formula & symmetry & case & method & remark & result \\
\hline
ordered W$_{0.5}$Mo$_{0.5}$Te$_{2}$ & #6 & - & PET-OMat-S (machine-learned potential) & doubtful: it includes the strain energy of another functional's geometry & formation energy -0.16 eV per atom \\
PtPb$_{4}$ & #68 & - & DFT (PBEsol) & doubtful & electronic density of states near the Fermi level (within about 0.4 eV) 0.498 states/eV per atom \\
Cs2KRbS6 & Cm & (010) surface, 15.3 Å film & r2SCAN meta-GGA & - & E$_{vac}$ − E$_{CBM}$ 2.89 eV \\
Cu3Au-type ZrIr$_{3}$ & - & (111) slab, slab thickness = 6.9 Å & r2SCAN meta-GGA & - & electronic density of states near the Fermi level (within about 0.2 eV) 1.075 states/eV per atom \\
KLaHf$_{2}$O$_{6}$ & #121 & (100) slab, slab thickness = 5.7 Å & DFT (PBE) & - & ionization energy 4.97 eV \\
BP & - & (10-10) film, t ≈ 8 Å, outermost B atoms replaced with Al & DFT (PBEsol) & - & work function φ 4.17 eV \\
B2NP & P3m1 & (11-20) surface, 7.2 Å film & DFT (PBEsol) & - & ⟨d$_{NN}$⟩ 1.622 Å; film thickness (nucleus to nucleus) 6.519 Å; closest atom–atom distance 1.441 Å \\
NiAg$_{3}$Cu$_{4}$ & #8 & - & DFT (PBEsol) & - & electronic density of states near the Fermi level (within about 0.4 eV) 0.469 states/eV per atom \\
SbNbS4 & P2/m & - & DFT-LDA & doubtful: it includes the strain energy of another functional's geometry & formation energy -0.73 eV per atom \\
InGa3Se2S2 & P3m1 & neutral S-on-Se antisite (site 1 of 2), 32-atom cell, from the pure elements & r2SCAN+D3(BJ) & - & E$_{form}$ -0.26 eV \\
GeBiSb$_{3}$Te$_{7}$ & #156 & neutral vacant tellurium site (site 4 of 7), supercell size: 36 atoms, reference: pure elements & DFT (PBE) & doubtful: it includes the strain energy of another functional's geometry & E$_{form}$ 1.78 eV \\
geikielite (MgTiO$_{3}$) & #148 & (0001) slab, slab thickness = 9.2 Å & HSEsol & - & E$_{vac}$ − E$_{CBM}$ 1.50 eV \\
TiPtSi$_{2}$ & #26 & (010) slab, slab thickness = 18.7 Å & DFT-LDA & - & computed band gap 0.00 eV \\
ordered W$_{0.5}$Mo$_{0.5}$Se$_{2}$ & #59 & - & MACE-MPA-0+D3(BJ) (machine-learned potential) & - & volume per atom 20.6 Å³ per atom \\
FePtPdNi & #47 & - & DFT (PBEsol) & - & formation energy -0.12 eV per atom \\
hcp Ti & - & (11-20) slab, slab thickness = 10.3 Å & DFT (PBEsol) & doubtful & electronic density of states near the Fermi level (within about 0.2 eV) 1.181 states/eV per atom \\
SnIrO$_{4}$ & #109 & - & DFT (PBEsol) & - & length of lattice vector a 6.541 Å; c-axis lattice parameter 6.420 Å; theoretical density 9.066 g/cm^3; ⟨d$_{NN}$⟩ 1.998 Å; closest atom–atom distance 1.989 Å \\
Sc$_{2}$InN$_{3}$ & #12 & (100) slab, slab thickness = 14.4 Å & DFT (PBE) & - & computed E$_{g}$ (direct) 0.332 eV \\
Sc$_{3}$Zn$_{2}$InO$_{8}$ & #8 & neutral vacant zinc site (site 1 of 2), supercell size: 28 atoms, reference: pure elements & DFT (PBE) & doubtful: it includes the strain energy of another functional's geometry & E$_{form}$ 5.96 eV \\
PdPt3Si4 & Amm2 & Co substituting for Pt (site 2 of 2), 8.33% Co & DFT (PBEsol) & - & length of lattice vector a 3.365 Å; unit-cell edge length b 6.763 Å; c-axis lattice parameter 9.866 Å; average distance from the impurity site to the 6 nearest atoms 2.382 Å; volumetric strain based on volume per atom -1.537 % \\
Al$_{4}$GeO$_{8}$ & #12 & - & LAK & - & average electron effective mass 0.43 m_e \\
α-Si$_{3}$N$_{4}$ & - & antimony incorporated on the silicon sublattice (site 2 of 2), substituted fraction x = 1/12 & mBJ & - & net magnetic moment of the simulation cell (spin only) 1 μB; max. atomic spin moment m$_{s}$ 0.239 μB \\
MgZn2-type HfAl$_{2}$ & - & scandium incorporated on the hafnium sublattice, substituted fraction x = 1/12 & PET-MAD-S 1.6 (machine-learned potential) & - & substitution energy E$_{sub}$ 0.10 eV \\
TiCoSi & #62 & (010) slab, slab thickness = 3.7 Å & DFT (PBEsol) & - & work function φ 4.48 eV \\